First-principles data

When the α-W (100)/Ca₄Al₆O₁₃ (100) interface is calculated with r2SCAN+rVV10, the shortest interatomic distance across the interface is 1.92 angstrom and the interfacial dipole energy is 2.95 eV.
We ran HSE06+SOC on the junction between Si and Si₀.₈₇₅Sn₀.₁₂₅ grown on Si₀.₈₇₅Sn₀.₁₂₅(001) and found that its conduction band offset of Si₀.₈₇₅Sn₀.₁₂₅ with respect to Si is 0.283 eV, its valence band offset of Si with respect to Si₀.₈₇₅Sn₀.₁₂₅ is -0.162 eV, its calculated bandgap of Si is 0.708 eV and its calculated bandgap of Si₀.₈₇₅Sn₀.₁₂₅ is 0.829 eV.
We ran r2SCAN+rVV10 on the tetragonal YSi₂ (001)/MnSb (101̄0) interface and found that its work per unit area to separate the interface into two free surfaces is 1.53 J/m2, its shortest interatomic distance across the interface is 2.37 angstrom and its Φ(YSi₂) − Φ(MnSb) is -0.193 eV.
When Pm-3m FeRh(111) on P6/mmm ZrB2(0001) is calculated with r2SCAN+rVV10, the work per unit area to separate the interface into two free surfaces is 4.82 J/m2, the shortest interatomic distance across the interface is 1.98 angstrom and the Φ(FeRh) − Φ(ZrB₂) is -1.46 eV.
When Ca2Sn3O8 [C2/m] is calculated with DFT-r2SCAN, the bulk modulus K is 122 GPa.
We ran r2SCAN+rVV10 with HSE06 band edges on the Al₂SiO₅ (101)–Cr (110) interface and found that its electron injection barrier is 2.52 eV.
When P42/mnm IrO2(100) on Cmcm CaAg(001) is calculated with r2SCAN+rVV10, the work per unit area to separate the interface into two free surfaces is 4.09 J/m2, the shortest interatomic distance across the interface is 2.15 angstrom and the Φ(IrO₂) − Φ(CaAg) is 3.11 eV.
When the CuScO₂ (101̄0)/BaHCl (101) interface is calculated with r2SCAN+rVV10, the work per unit area to separate the interface into two free surfaces is 0.642 J/m2, the shortest interatomic distance across the interface is 2.06 angstrom and the interfacial dipole energy is 0.0103 eV.
We ran r2SCAN+rVV10 on the BeS (110)/CaO (100) interface, lattice match 2 and found that its work per unit area to separate the interface into two free surfaces is 1.00 J/m2, its shortest interatomic distance across the interface is 1.52 angstrom and its interfacial dipole energy is 3.55 eV.
When a MoTeS/MoS₂ heterobilayer is calculated with HSE06 with r2SCAN's spin-orbit shift, the calculated bandgap of MoS₂ is 2.07 eV and the calculated bandgap of MoTeS is 1.49 eV.
When Imma BaPbO3(110) on I41/amd YVO4(110) is calculated with r2SCAN+rVV10 with HSE06 band edges, the valence band offset of BaPbO₃ with respect to YVO₄ is 0.929 eV and the conduction band offset of BaPbO₃ with respect to YVO₄ is -3.01 eV.
When the SrTiO₃ (110)/ZnSe (110) interface is calculated with r2SCAN+rVV10 with HSE06 band edges, the valence band offset of SrTiO₃ with respect to ZnSe is -2.52 eV and the conduction band offset of SrTiO₃ with respect to ZnSe is -1.53 eV.